| crystal | symmetry | case | theory | remark | result |
|---|---|---|---|---|---|
| gas-phase protolysis InCp + CH3C(O)OH → In(CH3C(O)O) + CpH | - | - | transition-state theory with Eckart tunneling on ωB97M-V//ωB97X-D3(BJ) | this method missed its lab check on rates | log10 of the high-pressure-limit rate constant (cm³ molecule⁻¹ s⁻¹) at 100 °C -21.1; log10 of the high-pressure-limit rate constant (cm³ molecule⁻¹ s⁻¹) at 200 °C -19.8; log10 of the high-pressure-limit rate constant (cm³ molecule⁻¹ s⁻¹) at 300 °C -18.8; log10 of the high-pressure-limit rate constant (cm³ molecule⁻¹ s⁻¹) at 400 °C -18.1 |
| NbAl3 | I4/mmm | S migration by the interstitial mechanism, in the fastest direction, nearly isotropic | r2SCAN+rVV10 + harmonic transition-state theory on rescaled r2SCAN geometries and vibrations | not checked against measurements; most of the impurity would be trapped at vacancies, so a measured diffusivity would be lower; reaching this path from the most stable site may cost more | base-10 logarithm of the diffusivity D (m²/s) at 100 °C -20.2; base-10 logarithm of the diffusivity D (m²/s) at 400 °C -13.9; base-10 logarithm of the diffusivity D (m²/s) at 800 °C -10.8; apparent activation energy of the diffusion coefficient at 400 °C 1.07 eV; common logarithm of the diffusion frequency factor D₀ in m²/s at 400 °C -5.8 |
| a-In–Ga–Zn–O with cation ratio In:Ga:Zn = 2:2:1 | - | In atom (bonded to 5 O; 2.80 Å from the defect) at interstitial H (charge -1; as a hydroxyl; nearest metals In at 2.6 Å, Ga at 2.7 Å, In at 2.8 Å, Ga at 2.8 Å and In at 2.8 Å) | DFT (r2SCAN) | not checked against measurements; a learned potential made the glass; metals trap two of the electrons, and in HSE06 such forms are almost never as stable as charge +1; includes a lasting rearrangement of the glass; without the cell's charged background, about 0.2 eV higher per unit of positive charge; with the core hole its sign may differ | In 1s XPS binding energy shift (initial-state approximation) referenced to the mean of all In sites in the defect-free film 0.17 eV; initial-state In 1s core-level shift (CLS) from the same atom's binding energy in the pristine structure 0.14 eV |
| vacant Ga site near the interface of an amorphous HfO2 overlayer on amorphous InGa3Zn2O8 | - | in the amorphous InGa3Zn2O8, 3.0 Å away from interface 1 | HISS | one site in one model; the defect moves or rebonds away from this site; includes a wider rearrangement of the stack; the same calculation in HSE06 missed its lab check | ε(+3/+2) − E_VBM, a-InGa3Zn2O8 1.24 eV |